First-principles data

Ca4PdO6 (R-3c), electrons
functional: HSE06 with spin–orbit coupling
Seebeck coefficient at 600 K (doping 1e+18 per cm³): -783 μV/K
Seebeck coefficient at 600 K (doping 1e+19 per cm³): -585 μV/K
Seebeck coefficient at 600 K (doping 1e+20 per cm³): -388 μV/K
Seebeck coefficient at 600 K (doping 1e+21 per cm³): -198 μV/K

PS₄Sr (P1̄, No. 2), at 300 K
functional: r2SCAN+rVV10
median free path (heat carriers): 13 nm
median speed (heat carriers): 2.5 km/s
median lifetime (heat carriers): 5.3 ps

BaSn2O2(OH)2 (P21/m), holes
functional: HSE06 with spin–orbit coupling
Seebeck coefficient at 900 K (doping 1e+18 per cm³): 714 μV/K
Seebeck coefficient at 900 K (doping 1e+19 per cm³): 516 μV/K
Seebeck coefficient at 900 K (doping 1e+20 per cm³): 318 μV/K
Seebeck coefficient at 900 K (doping 1e+21 per cm³): 126 μV/K

AgAsSeO6 (P312), electrons
functional: HSE06 with spin–orbit coupling
highest power factor over relaxation time (300 K): 2.6 ×10¹⁰ W/(m K² s)
highest power factor over relaxation time (600 K): 7.2 ×10¹⁰ W/(m K² s)
highest power factor over relaxation time (900 K): 13 ×10¹⁰ W/(m K² s)

MnPRb (P4/nmm, No. 129), at 600 K
functional: r2SCAN+rVV10
frequency below which heat is carried in 100 nm grains (50%): 54 cm-1
frequency below which heat is carried in 100 nm grains (90%): 131 cm-1

FO₄PZr (C2/c, No. 15)
functional: DFT (r2SCAN)
mean on site force constant (Zr): 406 N/m
mean on site force constant (P): 1008 N/m
mean on site force constant (O): 352 N/m
mean on site force constant (F): 119 N/m

monoclinic nickel diphosphide (C2/c, No. 15), at 600 K
functional: DFT (r2SCAN)
cubic forces at classical thermal displacements percent of harmonic: 20
four phonon percent of heat carrying phonons scattering: 15
tunnelling percent of conductivity: 1

WOBr₄ (tungsten oxytetrabromide) (I4, No. 79), at 600 K
functional: r2SCAN+rVV10
cubic forces at classical thermal displacements percent of harmonic: 23
four phonon percent of heat carrying phonons scattering: 33
tunnelling percent of conductivity: 7

CaCrLaMoO₆ (Pc, No. 7)
functional: r2SCAN+U and HSE06
electronic permittivity: 5.38
ionic permittivity: 15.8
refractive index: 2.32
birefringence: 0.081
reflectance below the gap: 0.158
electronic polarisability: 17.0 Å³ per formula unit

CsSH (cesium hydrosulfide) (I4/m, No. 87), free carriers (electrons)
functional: HSE06 with spin–orbit coupling
highest power factor over relaxation time (300 K): 5.5 ×10¹⁰ W/(m K² s)
highest power factor over relaxation time (600 K): 19 ×10¹⁰ W/(m K² s)
highest power factor over relaxation time (900 K): 40 ×10¹⁰ W/(m K² s)

BaMnO₈S₂ (R3̄, No. 148), at 600 K
functional: r2SCAN+U
lattice thermal conductivity within one 100 nm grain (a): 1.2 W/(m K)
lattice thermal conductivity within one 100 nm grain (b): 1.2 W/(m K)
lattice thermal conductivity within one 100 nm grain (c): 0.96 W/(m K)

Eu₃F₁₀Rb (Fm3̄m, No. 225), at 300 K
functional: DFT (r2SCAN)
median free path (heat carriers): 21 nm
median speed (heat carriers): 2.2 km/s
median lifetime (heat carriers): 8.0 ps